Simulation summary

Q: What does HSE06 give for Sn substituting for Sb in MgAuSb in I-4m2 (under -2% of biaxial strain in the (001) plane, 12.5% Sn)?
A: The density of states within about 0.4 eV of the Fermi level is 0.095 states/eV per atom.

Q: What does HSE06 give for a slab cut parallel to the (001) plane of VNb2C2 (~11 Å thick, indexed on the ordered crystal's axes, outermost V replaced by Ta)?
A: The work function is 3.00 eV.

Q: What does MS0 give for a Va_{V}[0] center in Al2VHf3C2 in P3m1, trigonal (supercell size: 32 atoms)?
A: The density of states within about 0.4 eV of the Fermi level is 0.365 states/eV per atom.

Task: estimate the LDA result for a Mg_{Ca} center in CaRbH2F in P4/mmm, tetragonal (1-in-6 replacement) (remark: doubtful: it includes the strain energy of another functional's geometry).
Answer: substitution energy 0.92 eV

Task: estimate the r2SCAN result for Al3Ga3P2As4 in Pm, monoclinic.
Answer: lattice constant a 5.598 Å, lattice constant b 3.963 Å and lattice constant c 11.88 Å

Q: What does r2SCAN give for Ge substituting for V in Cu3V2O8 in P-1 (1 in 4)?
A: The largest spin moment on one atom is 0.691 μB.

Q: What does HSE12s+SOC give for RbLiHgF6 in P312 (remark: doubtful)?
A: The calculated band gap is 0.70 eV.

Q: What does HISS give for the (010) Zn2CaRb2Se4 surface in C2/m, monoclinic (slab thickness = 4.1 Å)?
A: The calculated smallest direct gap is 3.454 eV.

Task: estimate the HSE06 result for Sb substituting for Mg in RbMgCl3 in Pm-3m (1 in 7) (remark: doubtful: it includes the strain energy of another functional's geometry).
Answer: substitution energy 6.07 eV

Q: What does HSE06 give for a neutral W-on-Mo antisite in WMoRu5Co in Amm2 (32-atom cell, from the pure elements) (remark: doubtful: it includes the strain energy of another functional's geometry)?
A: The defect formation energy is -0.11 eV.

Q: What does HISS give for a Fe_{Cu} center in infinite-layer CuSrO2 in P4/mmm, tetragonal (1-in-8 replacement)?
A: The net spin moment of the cell is 3 μB and the largest spin moment on one atom is 3.385 μB.

Task: estimate the HSE06 result for the (110) TlHg surface in Pm-3m, cubic (slab thickness = 10.6 Å) (remark: doubtful).
Answer: density of states within about 0.2 eV of the Fermi level 0.429 states/eV per atom

Task: estimate the PBEsol result for the (110) Ag2BaSb2 surface in P4/nmm, tetragonal (slab thickness = 9.5 Å).
Answer: calculated band gap 0.00 eV

Q: What does PBEsol give for the (110) Mg2SeTe surface in P4/mmm, tetragonal (slab thickness = 17.1 Å)?
A: The ionization energy is 5.14 eV.

Q: What does HSE06 give for a B_{i}[0] center in Hf2InSc3N6 in Pm, monoclinic (supercell size: 24 atoms)?
A: The density of states within about 0.4 eV of the Fermi level is 0.143 states/eV per atom.

Q: What does PBEsol give for AlCoRuHf in Imm2, orthorhombic?
A: The calculated band gap is 0.00 eV.